Computed values

AlCuTeS (11$\bar{1}$) [Cc, No. 9]
functional: r2SCAN meta-GGA
E$_{surf}$: 0.46 J m⁻²

Ag2BeSiTe4(1 0 1) surface [I-4, #82]
functional: r2SCAN meta-GGA
E$_{surf}$: 0.31 J m⁻²

CaFe3O5 [Cmcm], (132) surface
functional: r2SCAN meta-GGA
E$_{surf}$: 0.99 J m⁻²

CdMgS$_{2}$ (001) [P$\bar{4}$m2, No. 115]
functional: r2SCAN meta-GGA
E$_{surf}$: 0.69 J m⁻²